DFT results

PBEsol predicts that a (100) slab of platinum nickel silicide (PtNiSi2) (space group Pmn2_1) (7.0 Å film) has a WF of 4.9 eV. PBE predicts that a (001) slab of hafnium zirconium nitride (HfZr2N3) (space group I4/mmm) (20.6 Å film) has a WF of 2.1 eV.